α-aluminium oxide, Mo substitutional on Al (Mo_Al), charge +1, spin 1, about C1 symmetry, nucleus: Al with 6 O at 1.85 to 1.98 Å, 3.55 Å from the atom with the most spin, mean of 2 alike by r2SCAN on HSE06 geometries (remark: the isotropic part lacks core polarization) → ²⁷Al isotropic hyperfine coupling constant 5.91 MHz, b(²⁷Al) = (A_∥ − A_iso)/2 0.74 MHz
wurtzite AlN (space group P63mc), Pt on Al's site, charge +2, spin 1/2, about Cs symmetry, nucleus: Al with 4 N at 1.85 to 1.94 Å, 2.97 Å from the atom with the most spin, mean of 2 alike by PBEsol on HSE06 geometries (remark: the isotropic part lacks core polarization) → ²⁷Al isotropic hyperfine coupling constant -3.81 MHz, b(²⁷Al) = (A_∥ − A_iso)/2 0.41 MHz